DFT results

ωB97X-D3(BJ) gives gaseous Be(OH) (name: hydroxoberyllium) a Be–O distance of 1.412 Å.